DFT results

crystal  system  method  remark  result
a 4-atom Sb cluster on Ti(0001)  lowest form found, unreacted with the surface  RPBE  the same calculation in r2SCAN+rVV10 missed its lab check; the slab's magnetism may be an artefact  energy per atom to break the cluster up completely into isolated adatoms on the surface -0.10 eV; binding energy of one atom to the rest of the adsorbed cluster, relative to an isolated adatom (positive if bound) -0.20 eV; cohesive energy per atom of the adsorbed cluster, including its bonding to the surface, vs. free atoms (positive = bound) 3.86 eV; splitting energy into 2-atom + 2-atom adsorbed clusters -0.24 eV
H-covered Si(110)  reaction GeH4(g) + H* → GeH3* + H2(g) (exchange with a surface group; the molecule's Ge atom gives one of its own H atoms to the leaving group, and takes the surface's) at a surface Si atom, 1.25 nm² cell  transition-state theory on ωB97M-V//r²SCAN+rVV10  not checked against measurements  log10 r (r in s⁻¹ per free site), from the gas phase at 1 Torr and 400 °C -10.1; log10 r (r in s⁻¹ per free site), from the gas phase at 1 Torr and 600 °C -6.5; log10 r (r in s⁻¹ per free site), from the gas phase at 1 Torr and 800 °C -4.2; log10 r (r in s⁻¹ per free site), from the gas phase at 1 Torr and 1000 °C -2.5